Computed values

ωB97M-V//ωB97X-D3(BJ) gives the gas-phase dissociative electron attachment e⁻ + ZrCpF2 → ZrF2 + Cp⁻ (remark: not checked against measurements; a ground state's spin is unsure) a thermochemical threshold energy at 0 K of 2.91 eV. rev-vdW-DF2 predicts that the reaction CHCHCHCHCH* + O* → CHCHCHCHC* + OH* on Ru(0001) has a C-H distance in the transition state (breaking bond) of 1.47 Å, a H-O distance in the transition state (forming bond) of 1.29 Å, a magnitude of the transition state's imaginary frequency (rigid slab) of 1570 cm-1, a net Bader charge on the adsorbate in the transition state of -1.50 e and a zero-point correction to the forward barrier of -0.12 eV. r2SCAN+rVV10+SOC predicts that P on S's site in free-standing monolayer GeS (puckered) (remark: such values missed their lab check) has a transition level above valence band (+1/0) of -0.14 eV, a transition level below conduction band (+1/0) of 2.10 eV, a transition level relative to the vacuum level (+1/0) of -5.48 eV, a transition level above valence band (0/-1) of 0.83 eV, a transition level below conduction band (0/-1) of 1.13 eV and a transition level relative to the vacuum level (0/-1) of -4.51 eV. transition-state theory on rev-vdW-DF2//r2SCAN+rVV10 predicts that the etch step H2O2(g) → H2O (near the surface, with no covalent bond to it) + O (on the site's own Si and its neighbour Si), with the surface's Si-Si (the named bond) parted (the first reaction of H2O2 near the Si-Si dimer bond of (*Ge)(*Si)(*SiH)SiH; Ge in place of one of the site's Si neighbours) on H-terminated Si(100)-(2×1), one H per dimer atom (in-plane supercell area: 1.18 nm2) (remark: r2SCAN+rVV10 missed its lab check on barriers; another bond may react more easily) has a log10 of the rate of crossing the barrier in s⁻¹ (from the gas at 1 Torr, per free site, 25 °C) of -3.8, a log10 of the rate of crossing the barrier in s⁻¹ (from the gas at 1 Torr, per free site, 250 °C) of -1.1, a log10 of the rate of crossing the barrier in s⁻¹ (from the gas at 1 Torr, per free site, 600 °C) of 0.6, a log10 of the rate constant of crossing the barrier in s⁻¹ (from the adsorbed state, 25 °C) of 3.1 and a log10 of the rate constant of crossing the barrier in s⁻¹ (from the adsorbed state, 250 °C) of 6.9. one-shot HSE06 on r2SCAN+rVV10 orbitals and geometries predicts that a free-standing (010) film of 12 cation layers cut from polar orthorhombic (Pca21) Hf0.5Zr0.5O2 (polar axis c, Hf and Zr in alternate planes, bare) (remark: not checked against measurements; the k-mesh can miss a band edge) has an ionisation energy (mean of both faces) of 8.14 eV, an electron affinity (mean of both faces) of 2.79 eV and a calculated band gap (counting any surface states) of 5.35 eV. CCSD(T)//PBE0-D3(BJ) predicts that the gas-phase reaction Ta2F10 → 2 TaF5 (remark: not checked against measurements) has a dissociation enthalpy at 298 K of 117.0 kJ/mol. HSE06 (partly with r2SCAN force constants) + T-matrix and Boltzmann transport predicts that O on P's site in zinc-blende InP in F-43m (charge -1, no free-carrier scattering, 1e20 defects/cm³) (remark: the same calculation in r2SCAN missed its lab check on dopants that give free carriers; the defect's scattering is probably a little low; from a small supercell, whose images affect the defect strongly) has a lattice thermal conductivity at 300 K (with only the defect's force-constant change) of 28.7 W/(m K). r2SCAN on HSE06 geometries gives N on O's site next to a vacancy of O in rutile GeO2 in P42/mnm (charge +2, spin 1/2, about C2v symmetry, nucleus: O with 3 Ge at 1.88 to 1.92 Å, 2.58 Å from the atom with the most spin, mean of 4 alike) a quadrupole coupling eQVzz/h of ¹⁷O of 7.46 MHz and a net spin on the atom (in its Voronoi cell) of 0.026 electrons. transition-state theory on CCSD(T)//PBE0-D3(BJ) gives the gas-phase reaction Ti(OMe)4 + SiH4 → TiH(OMe)3 + SiH3(OMe) (remark: not checked against measurements; the saddle lies below the separated products; a lower saddle may have been missed) a log10 of the rate per molecule in s⁻¹ under 100 Pa of the co-reactant (200 °C) of -3.3, a log10 of the rate per molecule in s⁻¹ under 100 Pa of the co-reactant (300 °C) of -2.4 and a log10 of the rate per molecule in s⁻¹ under 100 Pa of the co-reactant (400 °C) of -1.7. HSE06 on r2SCAN geometries gives an O atom (bonded to 2 Ga and 1 Zn at 1.84 to 2.06 Å) in a-In–Ga–Zn–O with cation ratio In:Ga:Zn = 1:4:1 (undefected host, quenched structure no. 1) (remark: such values missed their lab check; a learned potential made the glass) a quadrupole coupling C_Q of ¹⁷O of 6.24 MHz. r2SCAN+rVV10 on rescaled r2SCAN geometries gives B hopping between interstitial positions in scandium trialuminide (Al3Sc) in Pm-3m, No. 221 (remark: not checked against measurements) a migration barrier for diffusion in three dimensions (without zero-point energy) of 1.70 eV and a migration barrier for diffusion in three dimensions (with zero-point energy from r2SCAN) of 1.66 eV. RPBE + defect scattering theory predicts that Al-site Ru in niobium trialuminide (Al3Nb) in I4/mmm, No. 139 (Al sublattice 4d, Strukturbericht D0_22) (remark: not checked against measurements; only the initial slope, as a whole at.% may add far less; may not be converged with the cell's size) has a residual resistivity in the dilute limit (averaged over directions) of 332 μΩ cm per at.%. RPBE//rev-vdW-DF2 gives scission of chemisorbed CH3CHCH into adsorbed CH3CCH and adsorbed H on CsCl-type RuSi(110) with Ru/Si termination (remark: not checked against measurements) a reaction energy (each species adsorbed separately) of 0.50 eV. LAK on r2SCAN geometries gives Ge:Bi (Fd-3m, [Bi] = 6.8×10²⁰ cm⁻³, 1.56% of Ge sites) (periodic charge-neutral doping, pristine r2SCAN lattice constants, SOC not included, using the L-valley conduction band edge) (remark: not checked against measurements) a band velocity relative to the undoped band's (corrected for the array's band folding, at the Fermi surface) of 0.95, a spectral weight kept by the unfolded band (at the Fermi surface) of 86 %, a share of the band on Bi (at the Fermi surface) of 7.8 % and a share of the band on the replaced atom before doping (at the Fermi surface) of 1.6 %. PBE0-D3(BJ)//ωB97X-D3(BJ) predicts that the gas-phase dissociative ionization e⁻ + Hf(MeCp)Me(OMe) → HfMe(OMe)⁺ + MeCp + 2 e⁻ (remark: not checked against measurements) has a thermochemical threshold energy at 0 K of 10.45 eV. transition-state theory on HSE06-D3(BJ)//r2SCAN+rVV10 gives the reaction O-H* + AlMe3 → O-AlMe2* + CH4 (AlMe3 = trimethylaluminium) at a full inhibitor layer of (dimethylamino)trimethylsilane (bound by SiMe3(NMe2) + H* → SiC3H9* + C2H7N; 2.7 per nm²) on OH-terminated amorphous Al2O3 (7.2 OH nm⁻²) (at a gas pressure of 10 Pa, in a 1.11 nm² simulation cell) (remark: not checked against measurements; one patch of a glass that a learned potential made; the slab has a lower form; with estimated vibrations) a Arrhenius activation energy of the reaction from the adsorbed state (250 °C) of 0.56 eV, a log10 of the rate constant of the reaction from the adsorbed state in s⁻¹ (250 °C) of 7.7, a log10 of the reverse rate constant in s⁻¹ (250 °C) of -8.6, a Arrhenius activation energy of desorption of the gaseous product (250 °C) of 0.05 eV, a log10 of the rate constant of desorption of the gaseous product in s⁻¹ (250 °C) of 12.6 and a log10 of the reaction probability per collision (250 °C) of -4.0. HSE06-D3(BJ)//r2SCAN+rVV10 gives the ligand transfer F* + GeCl4 → Cl* + GeFCl3, which hands Cl to a top Zr atom (originally bonded to 6 F) on β-ZrF4(100) (1.54 nm² cell) (remark: not checked against measurements) an adsorption energy before reaction (negative if bound) of -0.58 eV, a reaction energy (from the separated reactants to the separated products) of 0.35 eV, a reaction energy (from the separated reactants to the adsorbed products, before desorption) of -0.27 eV and a desorption energy of the gaseous product of 0.62 eV. r2SCAN+rVV10 gives In_Mo point defect in suspended monolayer 2H-MoSe2 (remark: such values missed their lab check) a transition level above valence band (+1/0) of -0.11 eV, a transition level below conduction band (+1/0) of 1.68 eV, a transition level relative to the vacuum level (+1/0) of -5.69 eV, a transition level above valence band (0/-1) of 1.02 eV, a transition level below conduction band (0/-1) of 0.55 eV and a transition level relative to the vacuum level (0/-1) of -4.56 eV. HSE06-D3(BJ)//r2SCAN+rVV10 predicts that the reaction O-H* + HfI4 → O-HfI3* + HI at a full inhibitor layer of trimethoxy(propyl)silane (bound by Si(nPr)(OMe)3 + H* → SiC5H13O2* + CH4O; 2.5 per nm²) on OH-terminated amorphous HfO2 (6.7 OH nm⁻²) (1.19 nm² periodic slab model) (remark: not checked against measurements; an unconfirmed saddle; one patch of a glass that a learned potential made) has a transition-state energy (relative to the separated reactants) of -0.17 eV, an activation barrier (from the adsorbed state) of 0.61 eV and a shift of the transition-state energy by the inhibitor (inhibited less uninhibited surface, each at its best site) of 2.44 eV. transition-state theory with Eckart tunneling on PW6B95-D3(BJ)//ωB97X-D3(BJ) predicts that the gas-phase ligand exchange Pt(MeCp)(CH3)3 + Al(CH3)2Cl → Pt(MeCp)(CH3)2Cl + Al(CH3)3 (remark: not checked against measurements) has a log10 of the rate constant in cm³ molecule⁻¹ s⁻¹ (100 °C, high-pressure limit) of -26.9, a log10 of the rate constant in cm³ molecule⁻¹ s⁻¹ (200 °C, high-pressure limit) of -24.6, a log10 of the rate constant in cm³ molecule⁻¹ s⁻¹ (300 °C, high-pressure limit) of -23.0 and a log10 of the rate constant in cm³ molecule⁻¹ s⁻¹ (400 °C, high-pressure limit) of -21.9. transition-state theory on HSE06-D3(BJ)//r2SCAN+rVV10 predicts that the reaction AsH3(g) → AsH2* + H* (dissociative adsorption) at the two atoms of one dimer (bare Si and bare Si) on clean Si(001)-(2×1) with one top-layer P neighbour that is not bonded to the reaction site, at the nearest like site (2.36 nm² simulation cell) (remark: r2SCAN+rVV10 missed its lab check on barriers) has a log10 of the rate of crossing the barrier in s⁻¹ (from the gas at 1 Torr, per free site, 1000 °C) of 4.4. r2SCAN+rVV10 predicts that the reaction Si-C + H2O → Si-OH + H-C of one molecule with one Si-C bond in organosilicate glass (SiCOH) with 25% of the bridging O atoms replaced by CH2 (Si32C16O48H32 supercell) (pre-reaction complex at one representative 1.87 Å Si–C bond, attacked Si coordinated by 2 O and 2 C, leaving C by 2 H and 2 Si at 108°, 108° and 120° to that bond) (remark: the glass is a bond-switching model) has a Bader charge of the attacked Si of 3.03 e, a Bader charge of the leaving C of -1.42 e, a Bader charge of the molecule's O of -1.26 e and a Bader charge of the transferred H of 0.60 e. RPBE//rev-vdW-DF2 gives CH3NCCH2 adsorbed on RhSi(011) (MnP type, b < a < c setting) with Si termination (remark: the same calculation in rev-vdW-DF2 missed its lab check) an adsorption energy (negative if bound) of -1.24 eV and a formation energy (against CH4(g), NH3(g) and H2(g)) of 4.13 eV. optB88-vdW//rev-vdW-DF2 predicts that C49 hafnium disilicide has a formation energy of -0.47 eV/atom.